Computed values

[PBEsol on HSE06 geometries] cubic GaP, Sn dopant on a P site (Sn_P), charge +1, spin 1, about C3v symmetry, nucleus: P with 4 Ga at 2.34 to 2.38 Å, 3.88 Å from the atom with the most spin, mean of 6 alike (remark: the ground state is unsure): net spin on the atom (in its Voronoi cell) = 0.067 electrons
[DD-PBE0 on HSE06 geometries] 4H-SiC (P63mc, #186), complex formed by a vanadium dopant on a Si site and a C vacancy defect, 4H polytype, charge +2, spin 1/2, on the hexagonal site of C and the quasi-cubic site of Si, about Cs symmetry, nucleus: Si with 3 C at 1.84 to 1.86 Å, 2.94 Å from the atom with the most spin: net spin on the atom (in its Voronoi cell) = -0.001 electrons
[DD-PBE0 on HSE06 geometries] diamond cubic Si (Fd-3m, #227), complex formed by a substitutional Zn dopant and interstitial Co (Zn_Si–Co_i), charge -1, spin 1, about C3v symmetry, nucleus: Si with 4 Si at 2.35 to 2.36 Å, 4.53 Å from the atom with the most spin, mean of 3 alike: net spin on the atom (in its Voronoi cell) = 0.006 electrons
[PBEsol on HSE06 geometries] monoclinic ZrO2 (P21/c), Nb on Zr's site next to Y on Zr's site, charge +1, spin 1/2, about C1 symmetry, nucleus: Y with 7 O at 2.18 to 2.36 Å, part of the defect, 2.36 Å from the atom with the most spin: net spin on the atom (in its Voronoi cell) = -0.004 electrons
[DD-PBE0 on HSE06 geometries] zinc-blende InP (F-43m), As on In's site, charge +1, spin 1/2, about Td symmetry, nucleus: In with 4 P at 2.56 to 2.57 Å, 6.5 Å from the atom with the most spin, mean of 12 alike: net spin on the atom (in its Voronoi cell) = 0.003 electrons
[hybrid DFT (HSE06)] ferroelectric orthorhombic HfO2, complex formed by an Al dopant on a Hf site and a Ta dopant on a Hf site (Al_Hf–Ta_Hf), charge +1, spin 1/2, about C1 symmetry, nucleus: Hf with 7 O at 2.01 to 2.33 Å, 2.33 Å from the atom with the most spin (remark: the electron may be partly the host's own): net spin on the atom (in its Voronoi cell) = -0.007 electrons, net d spin on the atom (in its PAW sphere) = -0.006 electrons
[hybrid DFT (HSE06)] rutile SnO2 (P42/mnm, #136), complex formed by a Ga dopant on a Sn site and a Sb dopant on a Sn site (Ga_Sn–Sb_Sn), charge +1, spin 1/2, about Cs symmetry, nucleus: Sn with 6 O at 2.07 Å, 4.66 Å from the atom with the most spin: net spin on the atom (in its Voronoi cell) = -0.001 electrons
[r2SCAN on HSE06 geometries] α-GaN, complex formed by a Cd dopant on a Ga site and a Cd dopant on a Ga site (Cd_Ga–Cd_Ga), charge +1, spin 3/2, about C1 symmetry, nucleus: Cd with 4 N at 2.12 to 2.23 Å, part of the defect, 2.17 Å from the atom with the most spin: net spin on the atom (in its Voronoi cell) = 0.058 electrons
[r2SCAN on HSE06 geometries] zinc blende GaAs, complex formed by an O dopant on an As site and a Se dopant on an As site (O_As–Se_As), charge +1, spin 1/2, about Cs symmetry, nucleus: Ga with 4 As at 2.44 to 2.46 Å, 4.09 Å from the atom with the most spin, mean of 2 alike (remark: this charge is never the stable one): net spin on the atom (in its Voronoi cell) = 0.025 electrons
[hybrid DFT (HSE06)] wurtzite AlN (P63mc, #186), Cr dopant on an Al site (Cr_Al), charge 0, spin 3/2, about Cs symmetry, nucleus: Cr with 4 N at 1.95 to 1.98 Å, part of the defect and with the most spin: net spin on the atom (in its Voronoi cell) = 2.802 electrons, net s spin on the atom (in its PAW sphere) = 0.026 electrons, net p spin on the atom (in its PAW sphere) = 0.036 electrons, net d spin on the atom (in its PAW sphere) = 2.705 electrons
[r2SCAN on HSE06 geometries] hafnium zirconium oxide (HfZrO4) (Pc, #7), complex formed by a C dopant on an O site and a W dopant on a Hf site (C_O–W_Hf), polar orthorhombic phase, Hf and Zr in alternate (001) planes, charge +1, spin 1/2, on the O site with 2 Hf and 1 Zr at a mean 2.11 Å, about C1 symmetry, nucleus: W with 1 C at 1.85 Å and 6 O at 1.99 to 2.28 Å, part of the defect, 1.85 Å from the atom with the most spin (remark: this charge is never the stable one): net spin on the atom (in its Voronoi cell) = 0.171 electrons
[r2SCAN on HSE06 geometries] rutile TiO2 (P42/mnm), Ag on Ti's site, charge -2, spin 1/2, about C2h symmetry, nucleus: Ti with 6 O at 1.87 to 2.05 Å, 3.49 Å from the atom with the most spin, mean of 2 alike: net spin on the atom (in its Voronoi cell) = 0.014 electrons
[PBEsol on HSE06 geometries] beta-Ga2O3 (C2/m, #12), oxygen divacancy (Vac_O–Vac_O), charge +1, spin 1/2, on the O site with 3 Ga at a mean 1.91 Å and the O site with 3 Ga at a mean 1.87 Å, about C1 symmetry, nucleus: Ga with 2 O at 1.90 to 1.92 Å and 1 Ga at 2.56 Å, with the most spin (remark: this charge is never the stable one): net spin on the atom (in its Voronoi cell) = 0.269 electrons
[hybrid DFT (HSE06)] zinc blende SiGe, Cr dopant on a Si site (Cr_Si), an ordered alloy, charge -1, spin 3/2, about C3v symmetry, nucleus: Ge with 3 Si at 2.36 to 2.37 Å and 1 Cr at 2.45 Å, 2.45 Å from the atom with the most spin (remark: may be spin-contaminated): net spin on the atom (in its Voronoi cell) = -0.006 electrons, net s spin on the atom (in its PAW sphere) = -0.013 electrons, net p spin on the atom (in its PAW sphere) = -0.028 electrons, net d spin on the atom (in its PAW sphere) = 0.006 electrons
[DD-PBE0 on HSE06 geometries] alpha-Al2O3 (R-3c), Zn on Al's site next to interstitial Cu, charge +1, spin 1/2, about C1 symmetry, nucleus: Cu with 6 O at 1.95 to 2.09 Å, 1 Zn at 2.18 Å and 1 Al at 2.28 Å, part of the defect and with the most spin: net spin on the atom (in its Voronoi cell) = 0.742 electrons
[r2SCAN on HSE06 geometries] cubic diamond (C), substitutional Rh dopant (Rh_C), charge 0, spin 1/2, about C3v symmetry, nucleus: C with 4 C at 1.52 to 1.54 Å, 3.65 Å from the atom with the most spin, mean of 3 alike: net spin on the atom (in its Voronoi cell) = 0.008 electrons
[r2SCAN on HSE06 geometries] low quartz (SiO2), complex formed by a Ga dopant on a Si site and interstitial Cu (Ga_Si–Cu_i), charge -1, spin 1/2, about C1 symmetry, nucleus: Si with 4 O at 1.64 to 1.72 Å and 1 Cu at 2.34 Å, 2.34 Å from the atom with the most spin (remark: this charge is never the stable one): net spin on the atom (in its Voronoi cell) = 0.188 electrons
[r2SCAN on HSE06 geometries] beta-Si3N4 (P63/m), Se on N's site, charge -2, spin 1/2, on the N site with 3 Si at a mean 1.74 Å, about C1 symmetry, nucleus: Si with 3 N at 1.78 to 1.81 Å and 1 Se at 2.33 Å, with the most spin (remark: this charge is never the stable one): net spin on the atom (in its Voronoi cell) = 0.351 electrons
[DD-PBE0 on HSE06 geometries] cubic Y2O3 (Ia-3, #206), oxygen–yttrium divacancy (Vac_O–Vac_Y), charge 0, spin 1/2, on the Y site with 6 O at a mean 2.28 Å, about C1 symmetry, nucleus: Y with 6 O at 2.12 to 2.39 Å, 2.39 Å from the atom with the most spin (remark: this charge is never the stable one): net spin on the atom (in its Voronoi cell) = -0.006 electrons
[r2SCAN on HSE06 geometries] HfSiO4 (I41/amd, #141), complex formed by an Y dopant on a Hf site and an O vacancy defect (Y_Hf–Vac_O), charge 0, spin 1/2, about Cs symmetry, nucleus: Hf with 8 O at 2.09 to 2.27 Å, 3.64 Å from the atom with the most spin (remark: this charge is never the stable one): net spin on the atom (in its Voronoi cell) = 0.010 electrons
[hybrid DFT (HSE06)] indium gallium zinc oxide (InGaZnO4) (P2/m, #10), Re dopant on a Ga site (Re_Ga), Ga and Zn ordered in rows, charge +2, spin 1, about Cs symmetry, nucleus: In with 6 O at 2.13 to 2.25 Å, 3.69 Å from the atom with the most spin, mean of 2 alike: net spin on the atom (in its Voronoi cell) = 0.005 electrons, net s spin on the atom (in its PAW sphere) = 0.002 electrons, net p spin on the atom (in its PAW sphere) = 0.003 electrons, net d spin on the atom (in its PAW sphere) = 0.001 electrons
[r2SCAN on HSE06 geometries] hexagonal La2O3, Ni dopant on a La site (Ni_La), charge +1, spin 2, about Cs symmetry, nucleus: La with 7 O at 2.35 to 2.79 Å, 3.93 Å from the atom with the most spin, mean of 2 alike (remark: a lower, rearranged state exists): net spin on the atom (in its Voronoi cell) = 0.006 electrons